Simulation summary

## H-covered Ge(110), reaction H* + H* → H2(g) (recombinative desorption) at two top atoms that surface each other across a trough (Ge-H and Ge-H), surface supercell of 1.36 nm²
transition-state theory on r2SCAN+rVV10 results
remark: this method missed its lab check on barriers
log10 of the rate constant of crossing the barrier in s⁻¹ (300 °C): -0.5
log10 of the rate constant of crossing the barrier in s⁻¹ (400 °C): 1.8
log10 of the rate constant of crossing the barrier in s⁻¹ (500 °C): 3.5

## otherwise H-covered Si(001)-2×1, reaction GeCl4(g) → GeCl3* + Cl* (dissociative adsorption; GeCl3 goes to the Ge atom and Cl to the Si atom) at the two atoms of one dimer (bare Si and bare Ge), 2.36 nm² cell
transition-state theory on r2SCAN+rVV10 results
remark: this method missed its lab check on barriers
log10 of the rate constant of crossing the barrier in s⁻¹ (from the adsorbed state, 800 °C): 11.8
log10 of the rate constant of crossing the barrier in s⁻¹ (from the adsorbed state, 1000 °C): 11.9

## hydroxylated monoclinic HfO2(-111), with 2.3 terminal OH and 2.3 bridging OH per nm², reaction O-H* + O-Hf(C5H5)(NMe2)2* → (O)2Hf(C5H5)(NMe2)* + HNMe2 (later ligand exchange; following O-H* + HfCp(NMe2)3 → O-Hf(C5H5)(NMe2)2* + HNMe2; the grafted Hf is bonded to two O of the surface), 1.31 nm² cell
transition-state theory on HSE06-D3(BJ)//r2SCAN+rVV10 results
remark: r2SCAN+rVV10 missed its lab check on barriers; a higher saddle may lie on the way
log10 of the rate constant of crossing the barrier in s⁻¹ (100 °C): 2.4
log10 of the rate constant of crossing the barrier in s⁻¹ (200 °C): 4.8
log10 of the rate constant of crossing the barrier in s⁻¹ (300 °C): 6.3
log10 of the rate constant of crossing the barrier in s⁻¹ (400 °C): 7.4

## Si(111) with one H on each top Si atom, etch step (*Si)GeBr3 → *SiBr + GeBr2(g) (GeBr2 leaving), cell area 1.15 nm²
transition-state theory on r2SCAN+rVV10 results
remark: this method missed its lab check on barriers
log10 of the rate constant of crossing the barrier in s⁻¹ (25 °C): -5.4
log10 of the rate constant of crossing the barrier in s⁻¹ (250 °C): 2.4
log10 of the rate constant of crossing the barrier in s⁻¹ (600 °C): 6.6

## bixbyite In2O3(111) ALD starting surface with 3.4 bridging hydroxyls (OH) per nm², reaction O-H* + Si2Cl6 → O-Si(SiCl3)Cl2* + HCl (first ligand exchange; SiCl3 = trichlorosilyl), surface supercell of 1.78 nm²
transition-state theory on ωB97M-V//r2SCAN+rVV10 results
remark: r2SCAN+rVV10 missed its lab check on barriers; other bonds change too
log10 of the rate constant of crossing the barrier in s⁻¹ (from the adsorbed state, 100 °C): 4.9
log10 of the rate constant of crossing the barrier in s⁻¹ (from the adsorbed state, 200 °C): 6.4
log10 of the rate constant of crossing the barrier in s⁻¹ (from the adsorbed state, 300 °C): 7.4
log10 of the rate constant of crossing the barrier in s⁻¹ (from the adsorbed state, 400 °C): 8.0

## α-cristobalite SiO2(101) with 4.9 single Si-OH groups per nm², reaction O-H* + GaMe3 → O-GaMe2* + CH4 (first ligand exchange), surface supercell of 1.63 nm²
transition-state theory on ωB97M-V//r2SCAN+rVV10 results
remark: r2SCAN+rVV10 missed its lab check on barriers
log10 of the rate constant of crossing the barrier in s⁻¹ (from the adsorbed state, 300 °C): 6.0
log10 of the rate constant of crossing the barrier in s⁻¹ (from the adsorbed state, 400 °C): 7.1

## biaxially strained H-covered Si(001)-(2×1), ε = +3.0%, reaction C (second layer) + Si (top layer) → C (top layer) + Si (second layer) (direct exchange between the top two layers; the two bonded atoms swap places directly, with no adatom or vacancy to help), surface supercell of 2.51 nm²
transition-state theory on HSE06-D3(BJ)//r2SCAN+rVV10 results
remark: not checked against measurements; a spin crossing wasn't calculated; a structure isn't fully relaxed; its electronic state is in doubt
log10 of the rate constant of crossing the barrier in s⁻¹ (400 °C): -6.2
log10 of the rate constant of crossing the barrier in s⁻¹ (600 °C): -1.6
log10 of the rate constant of crossing the barrier in s⁻¹ (800 °C): 1.2
log10 of the rate constant of crossing the barrier in s⁻¹ (1000 °C): 3.1

## clean AlN(10-10), reaction Ge (adatom) + Al (top layer) → Ge (top layer) + Al (adatom) (an adatom's exchange into the top layer), 1.23 nm² cell
transition-state theory on ωB97M-V//r2SCAN+rVV10 results
remark: not checked against measurements
log10 of the rate constant of crossing the barrier in s⁻¹ (1100 °C): 3.2
log10 of the rate constant of crossing the barrier in s⁻¹ (1350 °C): 4.7
log10 of the rate constant of crossing the barrier in s⁻¹ (1600 °C): 5.8

## β-Si3N4(0001) with 6.0 Si-H and 6.0 NH per nm², etch step (*N)2(*NH)SiH + HF(g) + H2O(g) → (*N)2(*NH)SiF + H2(g) + H2O(g) (HF replacing H, with H2O as the proton's relay), cell area 1.50 nm²
transition-state theory on RPBE//r2SCAN+rVV10 results
remark: r2SCAN+rVV10 missed its lab check on barriers
log10 of the rate constant of crossing the barrier in s⁻¹ (from the adsorbed state, 25 °C): -16.7

## otherwise clean GaN(10-10), reaction C2H5* → H* + C2H4(g) (β-hydride elimination; the group's β H atom goes to a surface Ga atom that is two bonds from its site) at two bonded surface atoms (Ga-C2H5 and N-H), 1.32 nm² cell
transition-state theory on r2SCAN+rVV10 results
remark: not checked against measurements; the products lie above the transition state
log10 of the rate constant of crossing the barrier in s⁻¹ (700 °C): 5.9
log10 of the rate constant of crossing the barrier in s⁻¹ (900 °C): 7.2
log10 of the rate constant of crossing the barrier in s⁻¹ (1100 °C): 8.0

## otherwise H-covered Si0.75Ge0.25(001)-2×1, strained to the lattice of Si (−1.0%), reaction Cl* + H* → HCl(g) (recombinative desorption) at the two atoms of one dimer (Ge-Cl and Ge-H), 2.36 nm² cell
transition-state theory on HSE06-D3(BJ)//r2SCAN+rVV10 results
remark: r2SCAN+rVV10 missed its lab check on barriers; one random arrangement of the alloy; the products lie above the transition state
log10 of the rate constant of crossing the barrier in s⁻¹ (400 °C): -0.3
log10 of the rate constant of crossing the barrier in s⁻¹ (600 °C): 2.8
log10 of the rate constant of crossing the barrier in s⁻¹ (800 °C): 4.8
log10 of the rate constant of crossing the barrier in s⁻¹ (1000 °C): 6.1

## bare W(110) surface, reaction SiMe3* → SiMe2* + Me* (further dissociation; following SiMe3(NMe2) → SiMe3* + NMe2*; the grafted Si is bonded to three W of the surface), surface supercell of 1.13 nm²
transition-state theory on RPBE//r2SCAN+rVV10 results
remark: not checked against measurements
log10 of the rate constant of crossing the barrier in s⁻¹ (100 °C): 6.5
log10 of the rate constant of crossing the barrier in s⁻¹ (200 °C): 7.9
log10 of the rate constant of crossing the barrier in s⁻¹ (300 °C): 8.8
log10 of the rate constant of crossing the barrier in s⁻¹ (400 °C): 9.4

## otherwise adsorbate-free Al0.5Ga0.5As(110) surface, reaction H* + H* → H2(g) (recombinative desorption) at two bonded surface atoms (Ga-H and As-H), surface supercell of 1.36 nm²
transition-state theory on rev-vdW-DF2//r2SCAN+rVV10 results
remark: r2SCAN+rVV10 missed its lab check on barriers; a higher saddle may lie on the way; one random arrangement of the alloy
log10 of the rate constant of crossing the barrier in s⁻¹ (400 °C): 4.1
log10 of the rate constant of crossing the barrier in s⁻¹ (550 °C): 5.7
log10 of the rate constant of crossing the barrier in s⁻¹ (700 °C): 6.9

## GaSb(110) clean surface, reaction Sn (adatom) + Ga (top layer) → Sn (top layer) + Ga (adatom) (an adatom's exchange into the top layer), surface supercell of 1.58 nm²
transition-state theory on RPBE//r2SCAN+rVV10 results
remark: not checked against measurements
log10 of the rate constant of crossing the barrier in s⁻¹ (400 °C): 5.6
log10 of the rate constant of crossing the barrier in s⁻¹ (550 °C): 6.9
log10 of the rate constant of crossing the barrier in s⁻¹ (700 °C): 7.8

## bare Mo(110) surface, reaction W(CO)5* → W(CO)4* + CO* (further dissociation; following W(CO)6 → W(CO)5* + CO*; the grafted W is bonded to four Mo of the surface), surface supercell of 1.12 nm²
transition-state theory on rev-vdW-DF2//r2SCAN+rVV10 results
remark: not checked against measurements; the products lie above the transition state
log10 of the rate constant of crossing the barrier in s⁻¹ (from an intermediate, 100 °C): 7.0
log10 of the rate constant of crossing the barrier in s⁻¹ (from an intermediate, 200 °C): 8.4
log10 of the rate constant of crossing the barrier in s⁻¹ (from an intermediate, 300 °C): 9.2
log10 of the rate constant of crossing the barrier in s⁻¹ (from an intermediate, 400 °C): 9.8

## bare β-Ga2O3(010), ligand transfer O* + MoF6 → O-MoF5* + F*, which hands F to a top Ga atom (originally bonded to 3 O), 1.37 nm² cell
transition-state theory on r2SCAN+rVV10 results
remark: not checked against measurements; a surface atom is also pulled from its site; the surface is metastable, as it has a lower form
log10 of the rate constant of crossing the barrier in s⁻¹ (from the adsorbed state, 150 °C): 5.2
log10 of the rate constant of crossing the barrier in s⁻¹ (from the adsorbed state, 250 °C): 6.6
log10 of the rate constant of crossing the barrier in s⁻¹ (from the adsorbed state, 350 °C): 7.6

## α-Al2O3(0001), hydroxylated, 15.3 bridging OH groups/nm², reaction (O)2AlCl* + H2O → (O)2Al(OH)* + HCl (co-reactant's ligand exchange; following O-H* + AlCl3 → O-AlCl2* + HCl and then O-H* + O-AlCl2* → (O)2AlCl* + HCl; the grafted Al is bonded to two O and one OH of the surface), surface supercell of 1.37 nm²
transition-state theory on rev-vdW-DF2//r2SCAN+rVV10 results
remark: r2SCAN+rVV10 missed its lab check on barriers; the products lie above the transition state; the saddle may be that of another motion
log10 of the rate constant of crossing the barrier in s⁻¹ (from the adsorbed state, 300 °C): 8.5
log10 of the rate constant of crossing the barrier in s⁻¹ (from the adsorbed state, 400 °C): 9.0

## amorphous InGaZnO4 surface with an OH density of 6.9 nm⁻², reaction O-SnMe3* + H2O → O-SnMe2(OH)* + CH4 (co-reactant's ligand exchange; following O-H* + SnMe4 → O-SnMe3* + CH4; the grafted Sn is bonded to one O of the surface), surface supercell of 1.16 nm²
transition-state theory on r2SCAN+rVV10 results
remark: this method missed its lab check on barriers; a lower path may exist; one patch of a glass that a learned potential made
log10 of the rate constant of crossing the barrier in s⁻¹ (from the adsorbed state, 300 °C): -0.9
log10 of the rate constant of crossing the barrier in s⁻¹ (from the adsorbed state, 400 °C): 1.1